Crystal & Symmetry & System & Method & Remark & Surface energy [J m⁻²] \\
\hline
BiLaTeY(11$\bar{2}$0) surface & R3m, rhombohedral & d$_{slab}$ = 6.7 Å & LDA & doubtful: it includes the strain energy of another functional's geometry & 1.01 \\
MnV$_3$(110) surface & Fm$\bar{3}$m, cubic & d$_{slab}$ = 8.2 Å & MACE-MPA-0 (machine-learned potential) & - & 2.60 \\
Hf$_4$PSi(101) surface & P4/mcc, tetragonal & d$_{slab}$ = 8.1 Å & GGA-PBEsol & - & 2.31 \\
CaMnF6 & C2/m & (100) surface, 11.7 Å film & GGA-PBEsol & - & 0.29 \\